Calculated properties

crystal	symmetry	case	measured	method	remark	result
Si3C2Ge	I-4m2	(100) surface, 4.9 Å film	-	PBEsol	-	E_vac − EF 4.98 eV
ordered Mg0.75Zn0.25O	No. 221	zinc-site indium, 1 in 4	-	PBE	-	ΔE_sub 2.25 eV
rock salt zirconium carbide	-	(001) face, 14.0 Å film	-	LDA	-	average DOS within approximately ±0.2 eV of the Fermi level 0.165 states/eV per atom
GeBi2Te4	No. 166	2D sheet, 1 layer	-	rev-vdW-DF2	-	energy of cleavage 0.33 J m⁻²
ordered Cd0.75Hg0.25Te	No. 160	tellurium-site bismuth (site 4 of 4), 1 in 16	-	PBEsol	-	unit cell dimension a 4.586 Å; unit cell dimension c 45.36 Å; average distance from the impurity site to the 4 nearest atoms 2.823 Å; ΔV/V (per-atom volumes) 0.315 %
Ir7Sc4Si6	No. 229	silicon-site antimony, 1 in 12	-	PW91	-	average DOS within approximately ±0.4 eV of the Fermi level 0.377 states/eV per atom
Cu2Sb-type dimanganese arsenide	-	(001) face, 12.6 Å film	-	r2SCAN	-	E_vac − EF 3.75 eV
NiCeAs	No. 194	(11-20) face, 6.1 Å film	-	SevenNet-0 (machine-learned potential)	-	surface energy σ 1.18 J m⁻²
antimony sulfide	No. 166	2D sheet, 3 layers	-	PBE+D3(BJ)	doubtful	orientationally averaged effective hole mass (harmonic average) 1.656 m_e
ordered Hf0.5Ti0.5Si2	No. 12	-	-	r2SCAN	-	average DOS within approximately ±0.4 eV of the Fermi level 0.246 states/eV per atom
AlInZnO4	No. 74	-	-	r2SCAN	-	formation energy from the elements -2.29 eV per atom
δ-GaSe	P63mc	-	GaSe (phase not stated): formation enthalpy -0.824 eV/atom (298 K)	LDA	doubtful: it includes the strain energy of another functional's geometry	formation energy from the elements -0.57 eV per atom
Ba3EuO4	Pm-3m	-	-	MACE-MPA-0 (machine-learned potential)	-	bulk modulus K 70 GPa
Ni3Mn	-	(111)-oriented film, about 8 Å thick, with Co for the outermost Ni	-	PBEsol	-	spin polarization near the Fermi level -32.23 %; largest on-site spin moment 3.195 μ_B
PdAg3	No. 221	-	-	PBE	-	bulk modulus K 107 GPa
BiNaTe2	No. 160	-	-	PBEsol	-	formation energy from the elements -0.30 eV per atom